At the MACE-MPA-0 (machine-learned potential) level, CdAlInO₄ (Imma) shows a K0 of 142 GPa.
According to r2SCAN+D3(BJ), BaSrHf2O6 (Amm2) (remark: doubtful) has a K0 of 168 GPa.
At the PBEsol+D3(BJ)-ATM level, RuRh3 (Pm-3m) shows a K0 of 328 GPa.
According to PET-OMat-S (machine-learned potential), Cs₂CrS₂ (Ibam) has a K0 of 18 GPa.
At the GFN1-xTB (tight binding) level, Al₃InGa₄As₈ (R3m) shows a K0 of 58 GPa.
At the GFN1-xTB (tight binding) level, Si₄GeC₂Sn (P3m1) shows a K0 of 98 GPa.
According to PBEsol, TaNb (Pm3̄m) has a K0 of 192 GPa.
According to MACE-MPA-0 (machine-learned potential), TiNb₃Mo₂C₃ (P3m1) has a K0 of 235 GPa.